MACE-MPA-0 (machine-learned potential) run on TiTaN in P4/nmm finished: mean atomic volume = 12.7 Å³ per atom
GGA-PBEsol run on AgCo in P3m1 finished: theoretical density = 10.14 g/cm³, mean nearest-neighbour (NN) spacing = 2.522 Å, a-axis lattice constant = 2.680 Å, lattice parameter c = 8.786 Å, mean bond length between the Ag site and its 12 nearest neighbours = 2.756 Å
rVV10 run on C₉H₇As₃ in P-1, at 2 GPa finished: lowest optical-branch frequency at the BZ center (negative for an imaginary mode) = 32.95 cm-1
PET-MAD-S 1.6 (machine-learned potential) run on AlHf₇N₂ in Fm-3m finished: incompressibility = 138 GPa
r2SCAN+D3(BJ) run on P₈Te₉ in R-3m finished: theoretical density = 5.654 g/cm³, mean nearest-neighbour (NN) spacing = 2.712 Å, a-axis lattice constant = 3.868 Å, lattice parameter c = 94.93 Å, average distance from the Te site to its first coordination shell = 2.788 Å
GGA-PBEsol run on PdHf₂Cr in Fm-3m finished: mean atomic volume = 16.5 Å³ per atom
HSE06 hybrid DFT run on Ta3Ti3In2 in I4mm finished: theoretical electronic band gap = 0.00 eV
HSE06 hybrid DFT run on AlGaInTe₄ in I-4 finished: D(E) averaged from about 0.4 eV below to about 0.4 eV above EF = 0.235 states/eV per atom
r2SCAN+rVV10 run on PtSn₂TiSe₈ in P2/m (remark: doubtful: it includes the strain energy of another functional's geometry) finished: ΔHf = -0.61 eV atom⁻¹
HSE06 hybrid DFT run on Cs₂SeCl₂Br₄ in I4/mmm finished: theoretical smallest valence-to-conduction band gap at the same k-point = 3.158 eV, directional harmonic mean hole mass ⟨1/mh*⟩⁻¹ = 1.718 m0
r2SCAN meta-GGA run on BAl₆P₂As₅ in Imm2, +1% (001) biaxial strain, out-of-plane dimension fixed finished: directional harmonic mean hole mass ⟨1/mh*⟩⁻¹ = 0.313 m0, strain energy = 2.419 meV/atom, ⟨σ∥⟩ (tension positive) = 1.820 GPa
r2SCAN meta-GGA run on SrLa2Cu3Ag3 in P-62m, +1.6% uniaxial strain along [11-20] finished: theoretical electronic band gap = 0.00 eV